According to r2SCAN+SOC, triclinic W2Mo4AlGa (P-1, No. 2) (ordered, space group P-1) (remark: doubtful: it includes the strain energy of another functional's geometry) has an energy of formation of -0.15 eV per atom.

According to r2SCAN-L, FePt2Ni (P4/mmm) (+6.75% shear strain between [110] and [001]) has a density of states within about 0.2 eV of the Fermi level of 0.761 states/eV per atom, a mean Fermi velocity of 3.611 10⁵ m/s, a spin polarisation near the Fermi level of -53.81 %, a largest spin moment on one atom of 3.223 μB, an energy relative to the unstrained cell of 20.70 meV/atom and a shear stress of 7.394 GPa.

At the PBEsol level, tetragonal Ce3ZnN (P4/mmm, No. 123) (with the lattice vectors of La3ZnN) shows a mean distance to the nearest neighbour of 2.551 Å and a mean distance from the Ce site to its first shell of neighbours of 2.545 Å.

According to HSEsol+SOC, orthorhombic Nb6AgAu3 (Amm2, No. 38) has a volume of 17.1 Å³ per atom.

According to PBEsol, hexagonal YbPt3B2 (P6/mmm, No. 191) (remark: doubtful: two programs disagree under PBEsol) has an energy of formation of -0.55 eV per atom.

According to r2SCAN, TlCoCrO6 (P312) has a volume of 10.8 Å³ per atom.

According to PET-MAD-S 1.6+D3(BJ) (machine-learned potential), chalcopyrite copper aluminium disulphide (+4.5% shear, axes [100] and [001]) has an energy relative to the unstrained cell of 5.011 meV/atom and a shear stress of 2.053 GPa.

According to LDA, tetragonal Ti5ZnTl2 (I4/mmm, No. 139) has a density of states within about 0.2 eV of the Fermi level of 1.114 states/eV per atom.